Simulation summary

Task: estimate the r2SCAN, against HSE06's band edges result for the point defect Mn_{Ge} in orthorhombic perovskite ZnGeO3.
Answer: donor transition level below the conduction band minimum 3.12 eV, EA − EV 3.11 eV and distance of the deepest charge transition level from the closer band edge 0.85 eV

Task: estimate the r2SCAN+rVV10, against HSE06's band edges result for the point defect Cl_{i} in anti-Ruddlesden–Popper Ca4Bi2O.
Answer: donor transition level below the conduction band minimum 1.07 eV, EA − EV 0.36 eV and distance of the deepest charge transition level from the closer band edge 0.36 eV

Task: estimate the a hydrogen-like model (on r2SCAN's band mass) result for the point defect Cu_{i} in monoclinic K2Zn2O3 in P21/c (remark: a hydrogen-like estimate).
Answer: donor transition level below the conduction band minimum 0.04 eV

Q: What does r2SCAN, against HSE06's band edges give for Tl on Sr's site in Sr2HfO4 in P42/ncm?
A: The donor transition level below the conduction band minimum is 3.39 eV, the EA − EV is 2.02 eV, the distance of the deepest charge transition level from the closer band edge is 2.02 eV, the defect PL peak position is 2.29 eV and the classical carrier capture barrier ΔEb is 1.07 eV.

Q: What does r2SCAN+rVV10, against HSE06's band edges give for the point defect Sn_{Se} in orthorhombic ordered Hg0.25Zn0.75Se in Pmn21?
A: The donor transition level below the conduction band minimum is 0.29 eV, the EA − EV is 1.40 eV and the distance of the deepest charge transition level from the closer band edge is 0.29 eV.

Q: What does r2SCAN, against HSE06's band edges give for the point defect Zr_{Sr} in monoclinic Sr5Ga6O14 in P21/c?
A: The donor transition level below the conduction band minimum is 1.16 eV and the distance of the deepest charge transition level from the closer band edge is 1.16 eV.

Q: What does r2SCAN, against HSE06's band edges give for the point defect Fe_{i} in tetragonal ordered CdGe0.5Si0.5P2 in I-4?
A: The donor transition level below the conduction band minimum is 0.81 eV, the EA − EV is 1.90 eV and the distance of the deepest charge transition level from the closer band edge is 0.81 eV.

Q: What does r2SCAN, against HSE06's band edges give for the point defect Zn_{Ge} in monoclinic Ba5Ge2N6 in C2/c?
A: The donor transition level below the conduction band minimum is 0.93 eV, the EA − EV is 1.33 eV and the distance of the deepest charge transition level from the closer band edge is 0.98 eV.